Calculated properties

HISS predicts that orthorhombic Al$_{3}$Ga$_{2}$P$_{4}$As (space group Imm2) (-2.4% equibiaxial strain in (010)) has a computed band gap of 2.1 eV.